Calculated properties

Compound, Space group, Case, Functional, Remark, Result
Pb₂O₃, Pnma, "(001) facet, 11.7 Å thick layer", DFT-PBEsol, "doubtful: the cells may differ in a second way, such as a distortion that only some of them made, so their differences needn't come from the stated change", electron affinity 4.13 eV
CaTaPd6, P4/mmm, "neutral Ta vacancy, 32-atom cell", DFT-r2SCAN, doubtful, density of states within about 0.4 eV of the Fermi level 0.656 states/eV per atom
WP₂, Cmc2₁, "Ge on the W site, site fraction 1/12", DFT-r2SCAN, -, lattice constant a 3.222 Å; lattice constant b 11.23 Å; lattice constant c 4.992 Å; mean distance from the doped site to its 7 nearest neighbours 2.628 Å; change in volume per atom 1.732 %
Y₄AsTe₃, I4/mmm, "(100) facet, 6.0 Å thick layer", N12, doubtful: it includes the strain energy of another functional's geometry, surface energy 0.33 J/m2
HfSn4SSe9, -, "Cl substituting for Se (site 2 of 9) in a sheet, 1 in 18", DFT-r2SCAN, -, substitution energy -1.13 eV
CaSn₂Br₆, C2/m, "2D sheet, 1L", rVV10, -, electron effective mass 0.44 m_e
VMo₃, Fm3̄m, "(110) facet, 4.4 Å thick layer", DFT-HSE06, -, calculated band gap 0.00 eV
L12 ZrPt₃, -, "(111) facet, 9.2 Å thick layer", HSE12, -, calculated band gap 0.00 eV